crystal & space group & system & functional & remark & result \\
\hline
PtAg intermetallic & R-3m & (10-11) face, 7.2 Å film & r2SCAN & - & DOS near EF (about ±0.2 eV) 0.980 states/eV per atom \\
NbNiGe (niobium nickel germanide) & Pnma & (100) face, 12.5 Å film & PBEsol & - & DOS near EF (about ±0.2 eV) 0.858 states/eV per atom \\
IrCo2Ni2Al5 intermetallic & P4mm & (110) face, 8.2 Å film & r2SCAN & - & DOS near EF (about ±0.2 eV) 0.407 states/eV per atom; spin polarization near EF 14.82 %; largest local magnetic moment (spin contribution) 1.162 μB \\
AuAg intermetallic & Pmma & (110) face, 12.2 Å film & HSEsol & - & DOS near EF (about ±0.2 eV) 0.249 states/eV per atom \\
TiTaSn intermetallic & - & (001) thin film, about 7 Å thick, with Sb for the outermost Sn & LDA & - & DOS near EF (about ±0.2 eV) 0.746 states/eV per atom \\
PdCu3Ga3 intermetallic & P6_3/m & (0001) face, 10.4 Å film & rev-vdW-DF2 & - & DOS near EF (about ±0.2 eV) 0.396 states/eV per atom \\
ScCo2ZnGe2 (scandium cobalt zinc germanide) & P-3m1 & (11-20) face, 4.0 Å film & r2SCAN & - & DOS near EF (about ±0.2 eV) 0.754 states/eV per atom \\
Nb8Rh intermetallic & I4/mmm & - & HSE06 & - & DOS near EF (about ±0.2 eV) 0.725 states/eV per atom \\
Sr2AgGa intermetallic & P4/mmm & (110) face, 5.4 Å film & AM05 & doubtful & DOS near EF (about ±0.2 eV) 0.463 states/eV per atom \\
AgCuS6 (silver copper sulfide) & C2/m & nanosheet, 1 layer & HSE06+D3(BJ) & - & DOS near EF (about ±0.2 eV) 0.281 states/eV per atom \\
ZrSnSe4 (zirconium tin selenide) & C2/m & nanosheet, 2 layers & LDA & - & DOS near EF (about ±0.2 eV) 0.281 states/eV per atom \\
Ta2NiGe & P21/m & (010) surface, 3.6 Å film & PBEsol & - & DOS near EF (about ±0.2 eV) 0.881 states/eV per atom \\
MgYAl intermetallic & P6_3/mmc & - & r²SCAN+SOC & - & DOS near EF (about ±0.2 eV) 0.294 states/eV per atom \\
Fe5Si (iron silicide) & P4/mmm & (110) face, 7.9 Å film & PBEsol & - & DOS near EF (about ±0.2 eV) 1.065 states/eV per atom; spin polarization near EF 0.25 %; largest local magnetic moment (spin contribution) 2.663 μB \\
CaMg2Cu4 intermetallic & I4/mmm & (100) face, 13.1 Å film & PBEsol & - & DOS near EF (about ±0.2 eV) 0.441 states/eV per atom \\
CaMgIn intermetallic & Pnma & (001) face, 13.1 Å film & r2SCAN & - & DOS near EF (about ±0.2 eV) 0.701 states/eV per atom \\
WNi3Zn2 intermetallic & P4/mmm & (101) face, 7.7 Å film & r²SCAN+SOC & - & DOS near EF (about ±0.2 eV) 0.593 states/eV per atom \\
FePt4 & I4/m & (100) surface, 12.2 Å film & HSE06 & - & DOS near EF (about ±0.2 eV) 0.559 states/eV per atom; spin polarization near EF -47.20 %; largest local magnetic moment (spin contribution) 3.794 μB \\
Hf2PtGa2 intermetallic & C2/m & (001) face, 8.6 Å film & HSE06 & - & DOS near EF (about ±0.2 eV) 0.369 states/eV per atom \\
CuAl4 intermetallic & R-3m & (10-11) face, 12.1 Å film & HISS & - & DOS near EF (about ±0.2 eV) 0.290 states/eV per atom \\
Au4Zn intermetallic & R-3m & (10-11) face, 10.0 Å film & r2SCAN & - & DOS near EF (about ±0.2 eV) 0.292 states/eV per atom \\
Ni4Cu & I4/m & (110) surface, 11.7 Å film & vdW-DF-cx & - & DOS near EF (about ±0.2 eV) 1.582 states/eV per atom; spin polarization near EF -76.26 %; largest local magnetic moment (spin contribution) 0.707 μB \\
SnAs (tin arsenide) & P6_3/mmc & (10-10) face, 6.9 Å film & r2SCAN & doubtful & DOS near EF (about ±0.2 eV) 0.375 states/eV per atom \\
Ti5In2Bi intermetallic & I4/mmm & (100) face, 8.4 Å film & r²SCAN+rVV10 & - & DOS near EF (about ±0.2 eV) 0.985 states/eV per atom \\